otherwise clean Si(001)-2×1 at ε∥ = −1.5%, reaction BH2* → BH* + H* (decomposition of an adsorbed fragment; the group's H moves to a surface Si atom that is three or more bonds from its site, and its B atom bonds to a surface Si atom that is two bonds from its site) at the two atoms of one dimer (Si-BH2 and Si-H), in-plane supercell area 2.29 nm² by r²SCAN+rVV10 (remark: not checked against measurements; the initial surface has a lower form; the surface rearranged as it relaxed) => E_rxn to the product, at the best site located -1.15 eV
Mo(OH)* → Mo* + OH* on the Mo(111) surface by optB88-vdW//rev-vdW-DF2 (remark: this method puts whole depositions too far uphill) => surface reaction energy ΔE, each adsorbate in its own cell 0.31 eV
amorphous Al2O3 surface with an OH density of 7.2 nm⁻², reaction Hf(OiPr)4 → Hf(OiPr)3* + OiPr* (Hf(OiPr)4 = tetraisopropoxohafnium), in-plane cell area 2.22 nm² by ωB97M-V//r²SCAN+rVV10 (remark: not checked against measurements; one patch of a glass that a learned potential made; other bonds change too; the slab has a lower form) => reaction energy from the separated reactants to the adsorbed products -3.20 eV
surface step BH2OC(CH3)(CHC(CH3)(O))* → BHOC(CH3)(CHC(CH3)(O))* + H* on the Ni(111) surface by rev-vdW-DF2 (remark: not checked against measurements) => surface reaction energy ΔE, each adsorbate in its own cell -0.52 eV
Al(111) with its terrace covered by 0.9 H per nm², etch step *AlH + *H → AlH2(g) (the Al is an adatom, and takes H from the terrace), 1.10 nm² slab cell by rev-vdW-DF2//r²SCAN+rVV10 (remark: not checked against measurements; the initial surface has a lower form) => ΔE to the adsorbed final state, prior to desorption -0.53 eV
surface decomposition of CH3NHCH2* to CH3NHCH* + H* on the Si termination of CoSi2(111) by r²SCAN+rVV10//rev-vdW-DF2 (remark: not checked against measurements) => surface reaction energy ΔE, each adsorbate in its own cell 0.10 eV
dissociation of adsorbed Rh(C2H5)F2 into adsorbed Rh(C2H5)F and F on the Al/Rh-terminated RhAl(110) surface by r²SCAN+rVV10//rev-vdW-DF2 (remark: this method puts whole depositions too far uphill) => surface reaction energy ΔE, each adsorbate in its own cell 0.03 eV
uncovered monoclinic HfO2 (-111), ligand transfer O* + SOCl2 → O-SOCl* + Cl*, which hands Cl to a top Hf atom (originally bonded to 6 O), 1.31 nm² slab cell by ωB97M-V//r²SCAN+rVV10 (remark: not checked against measurements; the ligand ends on another atom) => reaction energy from the separated reactants to the product -3.48 eV
dissociation of adsorbed SiIN(C(CH3)(NCH(CH3)2))(CH(CH3)2) into adsorbed iPr-amd and adsorbed SiI on Co/Si-terminated CoSi(100), iPr-amd: N,N'-diisopropylacetamidinate by rev-vdW-DF2 (remark: not checked against measurements) => surface reaction energy ΔE, each adsorbate in its own cell -0.50 eV
low-density amorphous SiO2, reaction Si-O + H2O → Si-OH + H-O of one molecule with one Si-O bond, minimum from a search over such bonds by PBE0-D3(BJ) on r²SCAN+rVV10 geometries (remark: the same calculation in r2SCAN+rVV10 missed its lab check on reaction energies; the glass is a bond-switching model) => E(product) − E(empty glass) − E(free molecule) -0.56 eV
BF* → B* + F* on W(110) by optB88-vdW//rev-vdW-DF2 (remark: not checked against measurements) => surface reaction energy ΔE, each adsorbate in its own cell 0.42 eV
splitting of Al(CH3)3* into Al(CH3)2* and CH3* on the aluminum-terminated (001) face of theta-CuAl2 already bearing 2.2 acetylacetonate groups per square nanometer, 1.83 nm² cell, acac: acetylacetonate by rev-vdW-DF2 (remark: this method puts whole depositions too far uphill; the surface itself rearranges; the layer rearranges into a higher form than its reference, and a lower one may exist; the layer has a lower arrangement that the search missed) => surface reaction energy ΔE, each adsorbate in its own cell -0.57 eV
otherwise clean Si(001)-2×1, with its top layer of Ge, reaction In(CH3)2* → InCH3* + CH3* (decomposition of an adsorbed fragment; the group's CH3 moves to a surface Ge atom that is three or more bonds from its site, and its In atom bonds to a surface Ge atom that is two bonds from its site) at the two atoms of one dimer (Ge-In(CH3)2 and Ge-CH3), 2.36 nm² cell by RPBE//r²SCAN+rVV10 (remark: not checked against measurements) => E_rxn to the product, at the best site located -0.57 eV
splitting of adsorbed H2O into adsorbed OH and one hydrogen adatom on the silicon-terminated (10-11) plane of hexagonal MoSi2 by rev-vdW-DF2 (remark: not checked against measurements) => surface reaction energy ΔE, each adsorbate in its own cell -1.19 eV
CH2CHC(O)CHCHC* + O* → CH2CHC(O)CHCC* + OH* on Rh(211) by RPBE//rev-vdW-DF2 (remark: not checked against measurements) => surface reaction energy ΔE, each adsorbate in its own cell 0.02 eV
NiSi(010) (bare, space group Pnma, shortest axis b), reaction MoCl5 → MoCl4* + Cl* at a full inhibitor layer of aniline (bound by aniline → C6H6N* + H*; 2.7 per nm²), in-plane cell area 1.13 nm² by optB88-vdW//r²SCAN+rVV10 (remark: not checked against measurements; the slab has a lower form) => reaction energy from the separated reactants to the adsorbed products -2.25 eV
reaction SiH2SiH2* → 2 SiH2* on Si-terminated MnP-type RhSi(011) (axes b < a < c) by optB88-vdW//rev-vdW-DF2 (remark: not checked against measurements) => surface reaction energy ΔE, each adsorbate in its own cell -0.34 eV
TiN(111) with a full monolayer of O at the next-layer N lattice sites and 1/3 ML H bonded to O, reaction O-H* + MoO2Br2 → O-MoO2Br* + HBr, in-plane cell area 0.93 nm² by optB88-vdW//r²SCAN+rVV10 (remark: not checked against measurements; a structure isn't fully relaxed) => reaction energy from the separated reactants to the adsorbed products -0.37 eV, reaction energy between isolated reactants and isolated products -0.32 eV, energy cost of desorbing the volatile by-product 0.06 eV
NH2/NH-terminated β-Si3N4(0001) (6.0 NH2/nm², 6.0 NH/nm²), etch step (*N)2TiF2 + H2O(g) → (*N)TiF2(OH) + *NH (H2O breaking the Ti-N back bond; once the site has reacted with 1 HF; Ti in place of the reacting Si atom; the site also has a dative bond to *NH2), A_cell = 1.50 nm² by HSE06-D3(BJ)//r²SCAN+rVV10 (remark: not checked against measurements; other bonds change too) => reaction energy E_rxn of product formation at the best site located, referenced to infinitely separated reactants -1.07 eV
the reaction SiH2Cl* → SiHCl* + H* on Si-terminated TiSi(210) (axes b < c < a) by rev-vdW-DF2 (remark: not checked against measurements) => surface reaction energy ΔE, each adsorbate in its own cell 0.09 eV
surface decomposition of SiCl3F* to SiCl2F* + Cl* on the Si termination of NiSi2(111) by r²SCAN+rVV10//rev-vdW-DF2 (remark: not checked against measurements) => surface reaction energy ΔE, each adsorbate in its own cell -1.02 eV
the reaction Al(CH3)Cl2* → AlCl2* + CH3* on Al-terminated Al3Ti(110) by RPBE//rev-vdW-DF2 (remark: this method puts whole depositions too far uphill) => surface reaction energy ΔE, each adsorbate in its own cell 0.28 eV
the reaction SiIN(CH3)2* → SiN(CH3)2* + I* on Si-terminated Mo3Si(110) by rev-vdW-DF2 (remark: not checked against measurements) => surface reaction energy ΔE, each adsorbate in its own cell -0.04 eV
bare (0001) face of ruthenium, reaction [C6H17N2Si]* + Ru(dmbd)(CO)3 → [C6H17N2Si]Ru(dmbd)(CO)2* + CO (Ru(dmbd)(CO)3 = tricarbonyl(2,3-dimethylbutadiene)ruthenium) at a full inhibitor layer of bis(dimethylamino)dimethylsilane (bound by SiMe2(NMe2)2 → SiC6H17N2* + ½ H2; 1.9 per nm²), in-plane cell area 1.57 nm² by rev-vdW-DF2//r²SCAN+rVV10 (remark: not checked against measurements) => reaction energy from the separated reactants to the adsorbed products 0.87 eV, reaction energy between isolated reactants and isolated products 1.04 eV
reaction Mo((CH3)3CN)2(N(CH3)2)(NH3)* → Mo((CH3)3CN)2(N(CH3)2)(NH2)* + H* on Mo/N-terminated β-Mo2N(001) by RPBE//rev-vdW-DF2 (remark: this method puts whole depositions too far uphill; the program warned about an electronic state) => surface reaction energy ΔE, each adsorbate in its own cell -1.29 eV
surface decomposition of CH3OH* to CH3O* + H* on the Si termination of Mo5Si3(110) by r²SCAN+rVV10//rev-vdW-DF2 (remark: not checked against measurements) => surface reaction energy ΔE, each adsorbate in its own cell -1.17 eV
SiCl3CH2CHCH2* → CH2CHCH2* + SiCl3* on Si-terminated IrSi(011) (b < a < c) by r²SCAN+rVV10//rev-vdW-DF2 (remark: not checked against measurements) => surface reaction energy ΔE, each adsorbate in its own cell -1.38 eV
reaction Ti(N(CH3)2)(Cp)* → Ti(Cp)* + N(CH3)2* on Si/Ti-terminated C54-TiSi2(131) (axes a < b < c) by optB88-vdW//rev-vdW-DF2 (remark: this method puts whole depositions too far uphill) => surface reaction energy ΔE, each adsorbate in its own cell 0.87 eV
H elimination from cyclo[CH2CH2CHCHCH]* on Ir(111) to give CpH* + H* by optB88-vdW//rev-vdW-DF2 (remark: not checked against measurements) => surface reaction energy ΔE, each adsorbate in its own cell -0.43 eV
bare Ta(110), etch step ClF3(g) → Cl (on 3 Ta) + 3 F (each on 3 Ta) (ClF3 breaking its Cl-F bond), 1.23 nm² cell by rev-vdW-DF2//r²SCAN+rVV10 (remark: not checked against measurements) => reaction energy from the separated reactants to the product -14.66 eV
CHCHO* dissociation into HCO* and CH* on Cu(111) by r²SCAN+rVV10//rev-vdW-DF2 (remark: not checked against measurements) => surface reaction energy ΔE, each adsorbate in its own cell 1.80 eV
Si(001)-(2×1):H with one Ga atom at the nearest non-bonded equivalent top-layer site to the reaction site, reaction H* + H* → H2(g) (recombinative desorption) at neighbouring atoms of two dimers in one row (Si-H and Si-H), no hydrogen adsorbed on gallium, 2.36 nm^2 supercell by HSE06-D3(BJ)//r²SCAN+rVV10 (remark: not checked against measurements) => reaction energy with products at infinite separation 2.32 eV, energy change of reaction up to the adsorbed products 2.24 eV, energy needed to release the adsorbed product into the gas phase 0.08 eV